Calculated properties

Pt2GaSb (space group #31), (100) slab, 7.6 Å slab by PBEsol → E_vac − EF 4.66 eV
GaAlN2 (space group #156) by PBEsol → length of lattice vector a 3.146 Å, lattice parameter c 5.096 Å
BiSb3Se4Te2, sheet by PBEsol → conduction band minimum below the vacuum level 4.73 eV
rock-salt TaC (space group Fm-3m) by PBE → mean density of states in a window of roughly ±0.2 eV centred on EF 0.320 states/eV per atom, average vF 9.457 10⁵ m/s